Simulation summary

| Formula | Space group | System | Method | IP [eV] |
|---|---|---|---|---|
| Ba3In2O6 (001) | I4/mmm | top layer O, then Ba, from the bulk band edges | r2SCAN meta-GGA | 4.42 |
| La2AgF8 | C2/m | (110) surface, ending in F over Ag, from the bulk band edges | HSE06 hybrid DFT | 8.24 |
| CuNb2O6 | Pbcn | (001) surface, ending in O over O and O, from the bulk band edges | HSE06 hybrid DFT | 8.12 |
| Cr(BF4)2 (10-1) | C2/c | top layer F, then F and B, from the bulk band edges | r2SCAN+U | 7.09 |